Calculated properties

Ag3Cd in Pm-3m by PET-OMAD-S (machine-learned potential) -> average volume per atom 17 Å³ per atom
Mn6Fe3Co2Ni in Cm, Cm order with 67% unlike pairs by hybrid DFT (HSE06) -> calculated band gap Eg 0.0 eV
Ba2AgIn4Al3 in P-4m2 by PET-OMat-S (machine-learned potential) -> bulk modulus 41 GPa
NaCaLuH6 in P-6, ε_biax = +1.6% in the (11-20) plane by DFT (r2SCAN) -> average volume per atom 11 Å³ per atom
C6H16I2N2Pd in C2/c by hybrid DFT (HSE06) -> calculated band gap Eg 2.7 eV
Ba5SrTi4O14 in Amm2, at 4.5 GPa by DFT (r2SCAN) -> unit-cell edge length a 5.593 Å, lattice parameter b 5.593 Å, cell length c 20.93 Å, crystal density 6.034 g cm⁻³, average nearest-neighbor distance 2.144 Å, shortest Ba–X distance (X in the first shell) 2.619 Å
AlCoF6 in R-3 by rMS-RPBEl (remark: doubtful: it includes the strain energy of another functional's geometry) -> formation enthalpy -2.4 eV atom⁻¹
V2OH2F2 in C2/c, +3.6% shear strain between [010] and [001] by MACE-MPA-0 (machine-learned potential) -> E(ε) − E(0) 1.615 meV/atom, shear stress component 1.443 GPa
NbNi2 in Fd-3m by DFT-PBEsol -> average volume per atom 13 Å³ per atom
MgCs2SiTeSe3 in Cm by PET-OMat-S (machine-learned potential) -> formation enthalpy -0.9 eV atom⁻¹
L12 Ni3Ge by MS2 -> formation enthalpy -0.3 eV atom⁻¹; vs measured: formation enthalpy = -117 kJ/mol
Hf2NbS5Te in Cm by r2SCAN+D3(BJ) -> average nearest-neighbor distance at the 6-coordinate Nb site 2.594 Å
InAlB2P4 in P3m1 by PET-MAD-S 1.6 (machine-learned potential) -> C44 41.79 GPa, VRH Poisson's ratio 0.265, empirical Vickers hardness estimate 8.192 GPa, isotropic aggregate VP 6.939 km/s, transverse wave speed cT in a polycrystalline solid 3.925 km/s, Debye temperature derived from elastic moduli 506.1 K
Co2CuAl4 in C2/m by hybrid DFT (HSE06) -> calculated band gap Eg 0.0 eV
Pt3Al4 in R-3m by SevenNet-l3i5 (machine-learned potential) -> arithmetic mean of the Voigt and Reuss shear moduli 26.10 GPa, Young's modulus (Voigt–Reuss–Hill average) 73.98 GPa, C11 199.1 GPa, C12 138.8 GPa, C13 114.9 GPa, C33 202.6 GPa
ZnSnGePAs in P1 by HSE03+SOC -> calculated direct band gap 0.506 eV
NbB12 in Fm-3m by PBEsol+DMFT -> largest screened d-shell local moment in the paramagnetic phase 0.096 Bohr magnetons, largest instantaneous d-shell moment m_inst 1.652 Bohr magnetons, m*/m_band 1.060
C2Cl4N3P in Cmcm, at 2 GPa by PET-MAD-S 1.6+D3(BJ) (machine-learned potential) -> average volume per atom 17 Å³ per atom
copper antimony ditelluride (CuSbTe2) in Cmmm by vdW-DF3-opt1 -> average volume per atom 25 Å³ per atom
Ba2Ag2Zn4GaPb in C2, uniaxially strained by -1.6% along [010] by DFT (r2SCAN) -> calculated band gap Eg 0.0 eV
KBi2NbO6 in R3 by hybrid DFT (HSE06) -> strong-absorption onset (α = 10 μm⁻¹) 4.305 eV, spectral reflectance at 589 nm 15.67 %, 589 nm refractive index 2.311, k (589 nm) 0.000, 193 nm refractive index 2.417, k (193 nm) 1.579
MgHgSn2Sb4 in I-4 by DFT (r2SCAN) -> crystal density 5.654 g cm⁻³, average nearest-neighbor distance 2.822 Å, unit-cell edge length a 6.562 Å, cell length c 38.86 Å, average nearest-neighbor distance at the 4-coordinate Hg site 2.820 Å
TlZn2I5 in C2, in the CsZn2I5 lattice by hybrid DFT (HSE06) (remark: doubtful) -> hole effective mass (harmonic mean over directions) 2.051 m0
Cs2HfBr5I in I4mm, ε_biax = +1% in the (110) plane by DFT (r2SCAN) (remark: doubtful) -> electron effective mass m* 1.58 m0